SCAN gives Cd1 Ni2 Ru1 [Fm-3m, cubic] (remark: doubtful) an atomic volume of 13.5 Å³/atom.

PET-OMAD-S (machine-learned potential) gives hafnium(III) nitride [Fm-3m, cubic] (on the lattice of HfC) (remark: without LO-TO splitting) a maximum zone-center phonon frequency (no LO-TO splitting) of 442 cm^-1.

revTPSS predicts that Al2 C2 Ca3 Hf3 [P-4m2, tetragonal] (-0.5% uniaxial strain along [110]) has a density of states within about 0.2 eV of the Fermi energy of 0.332 states/eV per atom.

DFT (PBEsol) gives Ge1 Hf1 O8 Si2 [Imm2, orthorhombic] (-1% biaxial strain in the (001) plane) an electron effective mass of 0.38 m₀.

PBE+D3(BJ) gives Se3 Te1 V2 [P3m1, trigonal] a formation energy of -0.59 eV atom⁻¹.

PET-MAD-S 1.6 (machine-learned potential) gives In3NPAs [Imm2] a min. optical phonon freq. at Γ (imag. as negative) of 51.63 cm^-1.

r2SCAN meta-GGA predicts that defect chalcopyrite zinc gallium sulfide (-1% uniaxial strain along [100]) has a lattice constant c of 10.42 Å, a mass per unit volume of 3.794 g/cm^3, a mean nearest-neighbour distance of 2.291 Å, a d_min(Ga–first shell) of 2.283 Å, a distance from gallium to the furthest atom in its first coordination sphere of 2.286 Å and an average lateral strain of 0.325 %. When unstrained ZnGa2S4 (defect chalcopyrite, I-4) is measured, a = 5.274, c = 10.44 Å (298 K, structure uncertain). When unstrained ZnGa2S4 (thiogallate, I-4) is measured, the density is 3.8 g/cm³.

DFT-LDA predicts that As2 Cr1 Ni1 Se6 [C2, monoclinic] has a magnetic moment of 0.20 μB per atom.

LAK predicts that Bi4 Ca1 Mn2 Sr1 [P4mm, tetragonal] (remark: not the ground state) has a calculated Eg of 0.00 eV.

DFT-LDA predicts that Au1 Cu2 [P-3m1, trigonal] (-1% uniaxial strain along [0001]) (remark: without LO-TO splitting) has a maximum zone-center phonon frequency (no LO-TO splitting) of 254 cm^-1.

DFT (PBEsol) predicts that rock-salt caesium iodide (+3% biaxial strain in the (001) plane) has a calculated min. direct gap of 3.776 eV. In the lab, unstrained CsI (Pm-3m) shows a band gap of 6.2 eV.

r2SCAN meta-GGA predicts that Se1 Te1 Zn2 [Pmn2_1, orthorhombic] has a formation energy of -0.68 eV atom⁻¹.

DFT (PBEsol) predicts that Co6 Ga2 Mn3 Sn1 [P-3m1, trigonal] has an atomic volume of 11.7 Å³/atom.

DFT (PBE) gives MoReS3Se [P3m1] (+2.4% biaxial strain in the (0001) plane) a magnetic moment of 0.08 μB per atom.

vdW-DF2 predicts that calcium lanthanum sulphide [I-42d, tetragonal] (-1% biaxial strain in the (001) plane) has a hole effective mass mh* harmonically averaged over directions of 0.830 m₀.

DFT-LDA gives Ba2 Ca1 O9 Ti3 [P4/mmm, tetragonal] (remark: doubtful: it includes the strain energy of another functional's geometry) a formation energy of -3.50 eV atom⁻¹.